DFT results

LuYRh2 (Fm-3m) / anisotropic Eliashberg theory in PBEsol / T_c (aniso. Eliashberg): 0.0 K
Th3P4-type La3Se4 / PBEsol, Reuss's bound at 300 K / Reuss lower bound on the bulk modulus at room temperature from GGA-PBEsol: 68.7 GPa